First-principles data

1. NaLi3S2 [P4/nmm]: DFT-HSE06 calculated band gap 4.18 eV